| Formula | Space group | Case | Method | Remark | Result |
|---|---|---|---|---|---|
| InCdTiCl$_6$ | P312 | - | SCAN0 | doubtful | calculated widest gap in the density of states around E$_F$ 3.703 eV |
| Pb$_6$S$_5$Se | Pmmm | antimony substituting for sulfur (Sb$_{S}$) (site 3 of 3), 1 in 10 | r²SCAN | - | calculated widest gap in the density of states around E$_F$ 0.218 eV; calculated E$_{LUMO}$ − E$_{HOMO}$ 0.000 eV |